Computed values

Compound & Space group & System & Functional & Remark & Result \\
\hline
GaAl5As6 & C222 & - & DFT-r2SCAN & - & ρ 3.961 g/cm3; average nearest-neighbor distance 2.457 Å; a-axis length 5.676 Å; b 17.03 Å; length of lattice vector c 5.675 Å; average As-site bond length (4 nearest neighbors) 2.458 Å \\
Ca4AsSeSCl & #119 & +1% uniaxial strain along [100] & DFT-HSE06 & - & calculated lowest direct bandgap 2.274 eV \\
Ba2SrCa3As6 & R32 & - & DFT (LDA) & - & enthalpy of formation -1.1 eV/atom \\
LaAg4In & F-43m & - & DFT-HSE06 & - & compression modulus 77 GPa \\
Cu2Al2SeSTe2 & #5 & - & PBE0 & - & calculated band gap 2.5 eV \\
Hg2Zn3S2Te3 & #160 & - & PET-MAD-S 1.6 (machine-learned potential) & - & VRH shear modulus G 19.36 GPa; modulus of elasticity (Hill average) 51.34 GPa; elastic stiffness constant C11 76.77 GPa; elastic stiffness constant C12 33.88 GPa; elastic stiffness constant C13 32.30 GPa; elastic stiffness constant C33 92.39 GPa \\
Si2CN4 & #41 & +2.4% uniaxial strain along [100], other dimensions held & DFT-HSE06 & - & calculated lowest direct bandgap 5.906 eV; strain energy 4.761 meV atom⁻¹; uniaxial stress (+ tensile, − compressive) 4.883 GPa \\
WC-type NbN & - & at 2.5 GPa & PET-OMAD-S (machine-learned potential) & without LO-TO splitting & maximum zone-center phonon frequency (no LO-TO splitting) 549 1/cm \\
ilmenite-type ZnTiO3 & #148 & +1.5% uniaxial strain along [0001] & HSE06+BSE & - & Eb^exc of the direct-exciton ground state 0.412 eV; lowest bright exciton energy 4.391 eV; refractive index n at 589 nm with electron-hole interaction 2.398 \\
half-Heusler TiIrAs & #216 & +1% biaxial strain in the (001) plane, other dimensions held & vdW-DF-C09 & - & calculated lowest direct bandgap 0.802 eV \\
TiNiIrSn & #119 & - & r2SCAN+rVV10 & doubtful: the average over energy may be far from the value at the Fermi level itself, and can even change the other way & density of states within about 0.2 eV of the Fermi energy 0.161 states/eV per atom; average band velocity magnitude at EF 2.736 10⁵ m/s; spin polarisation in the vicinity of the Fermi level -9.88 % \\
Ca3Sn2PbTe6 & #12 & -0.5% biaxial strain in the (001) plane & DFT-HSE06 & - & longest Te–neighbour distance in the first coordination sphere 3.246 Å; strain perpendicular to the (001) plane 0.307 % \\
MgAl2Se4 & #82 & - & PET-OMat-S (machine-learned potential) & - & softest optical mode frequency at q = 0 (negative if unstable) 79.10 1/cm \\
GaAl3Sb4 & P-4m2 & - & PET-OMAD-S (machine-learned potential) & - & elastic stiffness constant C44 37.04 GPa; ν_VRH 0.250; estimated Vickers hardness (empirical correlation) 4.294 GPa; longitudinal wave speed cL in a polycrystal 4.323 km s⁻¹; shear sound speed (polycrystalline) 2.495 km s⁻¹; Debye temperature ΘD from the average sound velocity 268.5 K \\
Au4Si & #121 & -3% uniaxial strain along [110] & r2SCAN+D3(BJ) & - & density of states within about 0.2 eV of the Fermi energy 0.109 states/eV per atom; strain energy 1.968 meV atom⁻¹; uniaxial stress (+ tensile, − compressive) -1.590 GPa \\
NbWV4 & #216 & on the lattice of MnWV4 & DFT-r2SCAN & - & density of states within about 0.2 eV of the Fermi energy 0.384 states/eV per atom \\